Calculated properties

r2SCAN+rVV10 run on bare Cu(111) surface, reaction Ru(tmm)(CO)3 → Ru(tmm)(CO)2* + CO* (Ru(tmm)(CO)3 = tricarbonyl(trimethylenemethane)ruthenium) at a full inhibitor layer of acetylacetone (enol) (bound by Hacac → C5H7O2* + ½ H2; 2.7 per nm²), 1.48 nm² supercell (remark: the inhibitors move aside, over an unknown barrier) finished: Bader atomic charge of the Cu atom taking part in the reaction, at the transition state = 0.11 e, Bader atomic charge of the Ru atom taking part in the reaction, at the transition state = 0.72 e, Bader atomic charge of the C atom taking part in the reaction, at the transition state = 0.55 e